Simulation summary

formula & space group & method & electron band mass [mₑ] \\
\hline
Cs2NaSbBr6 & Fm-3m & PBEsol & 0.40 \\